{"compound": "Mn3Zn11", "space_group": "Immm", "system": "-1% biaxial strain in the (001) plane", "method": "r2SCAN meta-GGA", "mean density of states in a window of roughly ±0.4 eV centred on EF [states/eV per atom]": 0.345, "spin polarization around the Fermi energy [%]": -35.99, "highest spin magnetic moment among all atomic sites [μ_B]": 3.869}
{"compound": "CsMnFeO6", "space_group": "P-31m", "method": "DFT (PBEsol)", "remark": "not the ground state", "mean density of states in a window of roughly ±0.4 eV centred on EF [states/eV per atom]": 0.440, "spin polarization around the Fermi energy [%]": 24.33, "highest spin magnetic moment among all atomic sites [μ_B]": 1.564}